Simulation summary

MS1 gives Ga4BN4As in R3m (at a pressure of 2 GPa) a density of electronic states g(E) within roughly 0.2 eV on either side of the Fermi level of 0.116 states/eV per atom.

hybrid DFT (HSE06) predicts that Sn3In3Ir4 in P2/m has a density of electronic states g(E) within roughly 0.2 eV on either side of the Fermi level of 0.265 states/eV per atom, a Voigt–Reuss–Hill shear modulus of 59.51 GPa, an E_VRH of 158.6 GPa, a Poisson's ratio from the Hill-averaged bulk and shear moduli of 0.333, a speed of sound (longitudinal, polycrystalline) of 4.332 km/s and a S-wave velocity of the polycrystalline material of 2.168 km/s.

OFR2 predicts that Ti4Mn3Pd in P4/mmm has a density of electronic states g(E) within roughly 0.2 eV on either side of the Fermi level of 0.606 states/eV per atom, a spin polarization ratio near the Fermi energy of -54.88 % and a largest local magnetic moment (spin contribution) of 0.884 μ_B.

DFT (LDA) gives Bi3InAg2 in Amm2 a density of electronic states g(E) within roughly 0.2 eV on either side of the Fermi level of 0.440 states/eV per atom.

AM05 gives AuRuZr4 in P4/mmm a density of electronic states g(E) within roughly 0.2 eV on either side of the Fermi level of 0.626 states/eV per atom.

DFT (r2SCAN) gives Nb2W3Pt in Cmmm a density of electronic states g(E) within roughly 0.2 eV on either side of the Fermi level of 0.961 states/eV per atom.

rMS-RPBEl gives Nb2TiS2Se4 in P3m1 a density of electronic states g(E) within roughly 0.2 eV on either side of the Fermi level of 0.730 states/eV per atom.

rMS-RPBEl gives YPb3Te4 in Cmmm a density of electronic states g(E) within roughly 0.2 eV on either side of the Fermi level of 0.517 states/eV per atom.

HSEsol gives MgCa5 in C2/m (remark: doubtful: it relaxed to a cell whose proportions differ from the given one's by over 8%) a density of electronic states g(E) within roughly 0.2 eV on either side of the Fermi level of 0.849 states/eV per atom.

hybrid DFT (HSE06) predicts that PbMnSr in P4/nmm (lattice fixed to that of SrMnGe) has a density of electronic states g(E) within roughly 0.2 eV on either side of the Fermi level of 0.453 states/eV per atom, a spin polarization ratio near the Fermi energy of -32.62 % and a largest local magnetic moment (spin contribution) of 4.147 μ_B.

TM predicts that Mo5Cr3 in Im-3m has a density of electronic states g(E) within roughly 0.2 eV on either side of the Fermi level of 0.623 states/eV per atom.

hybrid DFT (HSE06) gives ZrTe in P-6m2 (+2.4% [11-20] uniaxial strain, lateral dimensions fixed) a density of electronic states g(E) within roughly 0.2 eV on either side of the Fermi level of 0.100 states/eV per atom.

LAK predicts that Co2NiGe2 in P4/mbm (at a pressure of 5 GPa) has a density of electronic states g(E) within roughly 0.2 eV on either side of the Fermi level of 0.655 states/eV per atom.

hybrid DFT (HSE06) gives Sn2Ca in R-3m a density of electronic states g(E) within roughly 0.2 eV on either side of the Fermi level of 0.151 states/eV per atom and a ⟨vF⟩ of 5.103 10⁵ m/s.

SOGGA11 predicts that Ba4AgAu2Bi in R-3m has a density of electronic states g(E) within roughly 0.2 eV on either side of the Fermi level of 0.628 states/eV per atom.

HSEsol gives CdRhSr2N in P4/mmm a density of electronic states g(E) within roughly 0.2 eV on either side of the Fermi level of 0.250 states/eV per atom.